{"formula": "a single Cu adatom on Cu(111) with a quarter monolayer of S", "xc": "r²SCAN+rVV10", "remark": "the added element's arrangement is assumed", "distance to the nearest Cu atom (at the easiest hop's saddle) [Å]": 2.43, "height above the clean surface's outermost atom (at the easiest hop's saddle) [Å]": 0.21, "Bader charge (at the easiest hop's saddle) [e]": 0.48, "magnitude of its Hirshfeld spin moment (at the easiest hop's saddle) [μB]": 0.00}